Computed values

hcp magnesium metal
functional: GGA-PBE
elastic constant C33: 66.08 GPa
elastic constant C44: 18.16 GPa
Voigt-Reuss-Hill Poisson ratio ν_VRH: 0.278
v_L (polycrystal): 5.934 km/s
transverse sound velocity v_t of the polycrystalline aggregate: 3.291 km/s
Θ_D (elastic): 384.5 K
expt.: C33 = 61.6 GPa (single crystal, 298 K), C44 = 16.4 GPa (hcp, single crystal, 300 K), Poisson's ratio = 0.291 (293 K, isotropic aggregate), longitudinal speed of sound = 5790 m/s (ultrasonic), transverse speed of sound = 3.05 km/s (drawn, annealed), Debye temperature = 403 K (calorimetric, limit T to 0 K)

ordered Zr₀.₅Ti₀.₅Ge [Amm2], (001) in-plane biaxial strain of +2%, no out-of-plane cell relaxation
functional: AM05
DOS near E_F (about ±0.2 eV): 0.460 states/eV per atom